Simulation summary

r2SCAN run on monoclinic gallium oxide, calcium-for-gallium substitution, octahedrally coordinated Ga site, q = -1 finished: Ca displacement from the ideal lattice site = 0.10 Å